Simulation summary

## the gas-phase reaction SbI3 + H2O → SbI2(OH) + HI
transition-state theory on CCSD(T)//PBE0-D3(BJ) results
remark: not checked against measurements; the barrier from the reactants' complex may be much higher
lg(k′/s⁻¹) at 200 °C and 100 Pa coreactant partial pressure, pseudo-first-order: -4.9
lg(k′/s⁻¹) at 300 °C and 100 Pa coreactant partial pressure, pseudo-first-order: -3.5
lg(k′/s⁻¹) at 400 °C and 100 Pa coreactant partial pressure, pseudo-first-order: -2.5

## Cu_2/TiN(100) (clean surface), most stable isomer not lying flat on the surface
r2SCAN+rVV10 results
minimum intra-cluster Cu-Cu bond length: 2.20 Å
shortest distance to a surface N atom: 1.86 Å
cluster charge by Bader (QTAIM) partitioning: -0.17 e
sum of the Hirshfeld spin moments of the cluster atoms: 0.0 μ_B
E_adh (vs. isolated cluster at its as-adsorbed geometry, positive if bound): 2.30 eV

## breakup of free LaCl3(C2H4)⁺ into the C2H4⁺ fragment ion and its neutral partner LaCl3
ωB97M-V//ωB97X-D3(BJ) results
remark: not checked against measurements
0 K dissociation energy: 1.34 eV

## gas-phase reaction BH2OC(CH3)(CHC(CH3)(O)) → CH3C(O)CHCCH2 + BH2OH
ωB97M(2)//PBE0-D3(BJ) results
remark: not checked against measurements
reaction enthalpy at 298 K: 206.9 kJ/mol

## activated complex in the gas-phase reaction between MoF6 and Si(NH2)4 yielding Mo(NH2)F5 and SiF(NH2)3, singlet path; second reactant: a molecular model of an amino group; surface modeled: silicon nitride
ωB97X-D3(BJ) results
absolute value of the imaginary frequency: 115 cm⁻¹
overall charge on the first reactant's atoms by Hirshfeld (stockholder) partitioning: -0.14 e

## gaseous Rh(O)H, name: hydridooxorhodium
B2GP-PLYP-D3(BJ)//ωB97X-D3(BJ) results
remark: not checked against measurements
vertical IE: 9.58 eV
adiabatic IP: 9.46 eV
EA_vert: 1.63 eV

## amorphous WO3 with 4.1 OH per nm² (a model of tungsten's native oxide), reaction [C4H10O3P]* + Ru(tmm)(CO)3 → [C4H10O3P]Ru(tmm)(CO)2* + CO (Ru(tmm)(CO)3 = tricarbonyl(trimethylenemethane)ruthenium) at a full inhibitor layer of butylphosphonic acid (bound by BuPO3H2 + OH* → PC4H10O3* + H2O; 1.4 per nm²), less one molecule per cell,, 1.46 nm² cell
rev-vdW-DF2//r2SCAN+rVV10 results
remark: not checked against measurements; an unconfirmed saddle; one patch of a glass that a learned potential made
transition-state level, with the zero of energy at the separated reactants: 1.56 eV
Ea from the adsorbed state: 2.18 eV

## hydroxylated monoclinic HfO2(-111), with 2.3 terminal OH and 2.3 bridging OH per nm², surface O atom (bonded to Hf, and to Hf of the adsorbate; accepting an H bond from O; level with the adsorbate-free surface's top heavy atom) beside the adsorbed product of the step O-H* + Hf(NEtMe)4 → O-Hf(NEtMe)3* + HNEtMe, coverage 0.76 per nm²
r2SCAN ΔSCF on r2SCAN+rVV10 geometries results
remark: its lab check passed, but had no case like this; the product may have lower forms
O 1s binding energy (referenced to the vacuum level of the adsorbate-free surface, calibrated to one measured line): 534.95 eV
O 1s BE shift from the substrate signal: -0.25 eV
ΔBE_initial(O 1s) vs. substrate peak: -0.26 eV
final-state component of the O 1s CLS (referenced to the substrate line): 0.01 eV

## the gas-phase reaction SiI3N(CH3)2 → CH3NCH2 + SiHI3
optB88-vdW//PBE0-D3(BJ) results
remark: not checked against measurements
reaction enthalpy at 298 K: 150.9 kJ/mol

## the reaction Ru(CH3)Cp(CO)2* + O* → Ru(CH2)Cp(CO)2* + OH* on Ru(0001)
harmonic transition-state theory on rev-vdW-DF2 results
remark: this method missed its lab check on barriers
log10 of the forward rate constant in site⁻¹ s⁻¹ at 200 °C and unit coverages: 0.0
log10 of the forward rate constant in site⁻¹ s⁻¹ at 300 °C and unit coverages: 2.2
log10 of the forward rate constant in site⁻¹ s⁻¹ at 400 °C and unit coverages: 3.8
log10 kb (s⁻¹ per site, unit coverages) at 300 °C: 2.2

## Hf0.5Zr0.5O2 in the monoclinic P21/c phase with cation-site fractions of 6.25% Al and 6.25% Y and a compensating O-site vacancy fraction of 3.12%, fully relaxed, single Hf14Zr14Al2Y2O62 SQS
HSE06 results
remark: not checked against measurements
mean electronic dielectric constant: 4.22

## F-43m phase of SiGe with Bi-for-Si substitution at 6.25% of the Si positions (doping level 1.5×10²¹ cm⁻³), periodically doped ordered alloy, neutral impurities, r2SCAN cell parameters from before doping, excluding SOC
TASK on r2SCAN geometries results
remark: the same calculation in HSE06 missed its lab check; the band is ill-defined at some k-points; the sampled k-points may miss some valleys
EF − EV: 1.331 eV
optical effective mass of electrons m*_opt: 0.387 m_e
ωp (unscreened): 2.29 eV